compound, symmetry, system, functional, WF [eV]
Pt-Cu compound Pt2Cu3, P42/m, "(110) facet, d_slab = 8.2 Å", r²SCAN+SOC, 4.81